Simulation summary

Q: What does GGA-PBEsol give for rhombohedral Be₃MgS₂Se₂ in R3m?
A: The mean electron mass is 0.38 electron masses.